Computed values

compound; symmetry; case; method; remark; result
Ta₃₅WN₁₈(101̄) surface; Cm, #8; -; DFT (r2SCAN); -; γ_surf 3.1 J/m²
LiTi3Cu2; P4/nmm; -; r2SCAN+rVV10; -; net magnetic moment μ 0.0 μB per atom
Ge23RuN32; P-43m; (110) surface; DFT (r2SCAN); may be polar; γ_surf 2.4 J/m²
ZrRhAl2; Cmcm; -; DFT (r2SCAN); -; "calculated density 6.12 g/cm^3; energy relative to competing phases 46 meV atom⁻¹; crystal binding energy relative to isolated atoms 5.42 eV atom⁻¹; electronic density of states at the Fermi level N(EF) 0.52 per eV per atom"